Calculated properties

A surface Ni atom (bonded to 4 Si, and to Cl and Mo of the adsorbate; 0.4 Å above the adsorbate-free surface's top heavy atom) beside intact adsorbed MoO2Cl2 on clean NiSi(010) (Pnma setting, b the shortest axis) (adsorbate coverage of 0.89 per nm²) was studied in PBEsol ΔSCF on r2SCAN+rVV10 geometries (remark: its lab check passed, but had no case like this; the thin slab distorts; the surface is metastable, as it has a lower form), where its core-level Ni 2p3/2 binding-energy shift (relative to the substrate's own line) equals -0.79 eV.